| Formula | Symmetry | Case | Method | Result |
|---|---|---|---|---|
| hexagonal AgNb3Te6 | P-62m | NM calculation | r2SCAN+rVV10 | calculated energy gap 0.00 eV |
| tetragonal Lu2Ni3P4 | P-4m2 | - | r²SCAN | formation energy per atom -1.08 eV/atom |
| CaMgTe2 | P4/nmm | - | r2SCAN+rVV10 | formation energy per atom -1.43 eV/atom |
| orthorhombic RbCu2I3 | Cmcm | - | r²SCAN | V/N 34.7 Å³ per atom |
| tetragonal Cr2OsO6 | P42/mnm | - | r2SCAN+rVV10 | maximum on-site magnetic moment 2.15 μ_B; net magnetization 0.00 T; magnitude of the spin polarisation P at the Fermi energy 0.0 %; magnetic energy difference ΔE = E_other − E_FM (lowest-energy other order) -32.9 meV per magnetic atom |
| rhombohedral NaTaN2 | R-3m | - | PBE | magnetic moment per atom 0.00 Bohr magnetons per atom |
| Li4Co5O10 | C2/m | - | PET-OMat, harmonic, on a structure that the potential relaxed and DFT didn't | lowest zone-center optical phonon frequency (MLIP, imaginary shown as negative) 110 cm-1; maximum phonon frequency at Γ from a machine-learned interatomic potential (no NAC) 705 cm-1; lowest phonon frequency at cell-doubling wavevectors from a machine-learning potential (negative if imaginary) 49 cm-1; largest imaginary phonon frequency from a machine-learning potential (given as negative, 0 if none) 0 cm-1; maximum phonon frequency (machine-learning potential) 705 cm-1; average phonon frequency from a machine-learning interatomic potential 400 cm-1 |
| orthorhombic Sr2Si | Pnma | - | LAK | theoretical density 3.35 g cm⁻³; E_compound − E_competing phases 12 meV atom⁻¹ |